According to HSE06, Al8P5Bi2As [Pm, monoclinic] has an alloy formation enthalpy from the Pm parent compounds Al8P5As3 and Al8P5Bi3 of 11.42 meV atom⁻¹.